PBEsol+D3(BJ) predicts that RbK3Se2Br12 [P-4m2] (remark: doubtful: it includes the strain energy of another functional's geometry) has an E$_{mix}$ (ref. K$_2$SeBr$_6$ and Rb$_2$SeBr$_6$, both Fm$\bar{3}$m) of 0.125 meV per atom.